First-principles data

crystal & symmetry & theory & remark & result \\
\hline
Ga₂Co₂Sr & P4/nmm & HSE06 & doubtful: it includes the strain energy of another functional's geometry & formation energy 0.13 eV/atom \\
SrBaSi & F-43m & PBEsol & - & volume 38.3 Å³/atom \\